{"formula": "V2CS", "sg": "P63/mmc", "case": "Cr substituting for V, 1 in 16", "xc": "mBEEF", "remark": "doubtful: it includes the strain energy of another functional's geometry", "substitution energy [eV]": 0.95}
{"formula": "rhombohedral Mo1 V6(11-20) surface", "sg": "R-3, #148", "case": "5.6 Å thin film", "xc": "DFT-HSE06", "density of states within about 0.2 eV of the Fermi level [states/eV per atom]": 0.860}
{"formula": "cubic Mn1 Mo1 V2", "sg": "Fm-3m, #225", "case": "substitutional Ti on the vanadium site (Ti_V), 6.25% Ti substitution", "xc": "DFT-r2SCAN", "lattice constant a [Å]": 5.933, "mean distance from the doped site to its 8 nearest neighbours [Å]": 2.599, "change in volume per atom [%]": 0.647}
{"formula": "tetragonal Al4 As3 Ga1 P2(100) surface", "sg": "I-4m2, #119", "case": "7.9 Å thin film", "xc": "DFT-PBEsol", "electron affinity [eV]": 4.35}
{"formula": "monoclinic Cu1 In1 Se3 Sr1", "sg": "P2_1/m, #11", "xc": "DFT-r2SCAN", "lattice constant a [Å]": 8.466, "lattice constant b [Å]": 4.081, "lattice constant c [Å]": 8.819}
{"formula": "rhombohedral Cu4 P2 Sc1(11-20) surface", "sg": "R-3m, #166", "case": "5.9 Å thin film", "xc": "DFT-r2SCAN", "theoretical band gap [eV]": 0.00}
{"formula": "monoclinic Hg1 S2 Zn1(010) surface", "sg": "Cm, #8", "case": "3.9 Å thin film", "xc": "GAM", "ionization potential [eV]": 5.89}
{"formula": "orthorhombic Al9 Ru2 Y3", "sg": "Immm, #71", "case": "neutral Ru vacancy defect (VRu), calculated in a cell of 28 atoms", "xc": "HSEsol", "density of states within about 0.4 eV of the Fermi level [states/eV per atom]": 0.327}